| Compound | Space group | Case | Functional | N(E) within ~0.4 eV of EF [states/eV per atom] |
|---|---|---|---|---|
| ScZn₂ | P6₃/mmc | Cd on the Zn site (Cd_Zn) (6-fold site), 1/24 substitution | SG4 | 0.850 |